{"compound": "low-density non-crystalline InGaZnO₄ (mass density 5.53 g/cm³)", "system": "O atom (bonded to 1 In, 1 Ga and 1 Zn; 3.45 Å from the defect) at an O vacancy holding one H (charge +1; as H on metal; the missing O was bonded to 2 In and 1 Ga; nearest metals In at 2.1 Å, In at 2.2 Å, Ga at 2.9 Å, Zn at 3.8 Å and Zn at 4.1 Å)", "method": "r2SCAN meta-GGA", "remark": "not checked against measurements; a learned potential made the glass; without the cell's charged background, about 0.2 eV higher per unit of positive charge; with the core hole its sign may differ", "O 1s binding energy shift without final-state effects, relative to the O average in the defect-free film [eV]": 0.39, "O 1s BE shift (initial state only, same atom, defective minus pristine) [eV]": 0.08}